With r2SCAN, we obtain for chalcopyrite cadmium germanium arsenide (under biaxial strain of +0.75% in the (001) plane) a mean atomic volume of 25 Å³ per atom.